DFT results

## a 2-atom Nb cluster on bare cubic TaN(100), distorted, lowest form found, unreacted with the surface
RPBE results
remark: the same calculation in r2SCAN+rVV10 missed its lab check; a soft, vacancy-free slab, unlike the real crystal
energy per atom relative to the bulk metal: 1.76 eV
binding energy per atom against free atoms (positive if bound): 4.63 eV

## 6-atom Re nanocluster on the (101) face of α-cristobalite SiO2 carrying 2.4 Me3SiO groups/nm² and 2.4 OH groups/nm², lowest form found, unreacted with the surface
PBEsol results
remark: the same calculation in r2SCAN+rVV10 missed its lab check; may include a change of the surface itself; an atom lies within the surface; rests on an intact structure that is metastable against reacting with the surface
energy per atom relative to the bulk metal: 3.51 eV
binding energy per atom against free atoms (positive if bound): 5.28 eV
energy to split into adsorbed clusters of 4 and 2 atoms: 8.04 eV